Simulation summary

MACE-MPA-0 (machine-learned potential) gives a neutral Ni-on-As antisite in NiAsS (space group P213) (24-atom cell, from the pure elements) a formation energy E_f of 1.65 eV. optB88-vdW gives Pb on the Bi site (PbBi) in LaBi2O4I (space group P4/mmm) (substitution level 1/8) (remark: doubtful) a cell spin magnetic moment of 0.183 μ_B and a maximum site-projected spin moment of 0.017 μ_B.